alpha-tin monoxide in P4/nmm, interstitial Ta by DD-RSH-CAM (remark: a lower state may be missing; a charge may not be stable; this method missed its lab check) -> maximum stable charge state, q_max 3 e